First-principles data

According to r2SCAN with spin–orbit coupling, electrons in the conduction band of Ba2CaWN4 (Fddd) has a largest ratio of power factor to scattering time at 300 K of 13 ×10¹⁰ W/(m K² s), a largest ratio of power factor to scattering time at 600 K of 27 ×10¹⁰ W/(m K² s) and a largest ratio of power factor to scattering time at 900 K of 32 ×10¹⁰ W/(m K² s). According to DFT (r2SCAN), Ca5As4P4 (C2/m) has an RMS atomic displacement (Ca, a axis, 298 K) of 0.114 Å, an rms displacement of Ca along the b axis at 298 K of 0.099 Å, a √⟨u_c²⟩ of Ca at 298 K of 0.115 Å, an RMS atomic displacement (As, a axis, 298 K) of 0.093 Å, an rms displacement of As along the b axis at 298 K of 0.084 Å and a √⟨u_c²⟩ of As at 298 K of 0.091 Å. At the r2SCAN+U and HSE06 level, CrTiMoO6 (P42nm) shows a frequency of the strongest IR mode of 237 1/cm, an integrated intensity of the strongest infrared absorption band of 5019 km/mol, an infrared intensity sum of 17188 km/mol and a highest polar longitudinal optical phonon frequency of 809 1/cm. At the r2SCAN with spin–orbit coupling level, ZnInGaO4 (Cmcm) shows a ni at 900 K of 4.6e+15 cm^-3. According to DFT (r2SCAN), Y11Nb3O24 (P1) (remark: signs depend on the cell's orientation) has a piezo coefficient d21 of -0.3 pC/N, a piezo coefficient d22 of 0.2 pC/N, a piezo coefficient d23 of 3.2 pC/N, a piezo coefficient d24 of 1.2 pC/N, a piezo coefficient d25 of -4.0 pC/N and a piezo coefficient d26 of -4.1 pC/N. According to HSE06 with spin–orbit coupling, Ba3Sb2O (Pbam) has a S_undoped(600 K) with DOS scattering of -87 μV K⁻¹ and a S_undoped(900 K) with DOS scattering of -80 μV K⁻¹. At the r2SCAN with spin–orbit coupling level, electrons in GeP7 (P21/c) (remark: The undoped crystal's own electrons and holes change the coefficient by 10 μV/K or more up to 10¹⁹ per cm³ at 900 K, and the second set's often at heavier doping and lower temperature too. Those values hang on the gap, and on giving electrons and holes the same relaxation time. r2SCAN usually makes a gap too narrow. HSE06 gives these bands a gap of 1.12 eV) shows a largest ratio of power factor to scattering time at 300 K of 12 ×10¹⁰ W/(m K² s), a largest ratio of power factor to scattering time at 600 K of 28 ×10¹⁰ W/(m K² s) and a largest ratio of power factor to scattering time at 900 K of 40 ×10¹⁰ W/(m K² s). At the r2SCAN+rVV10 level, HfZr2S6 (C2/m) shows a vibrational free energy at 50 K of 40 meV atom⁻¹, a vibrational free energy at 100 K of 37 meV atom⁻¹, a vibrational free energy at 200 K of 22 meV atom⁻¹, a vibrational free energy at 298 K of -3 meV atom⁻¹, a vibrational free energy at 600 K of -120 meV atom⁻¹ and a vibrational free energy at 1000 K of -334 meV atom⁻¹.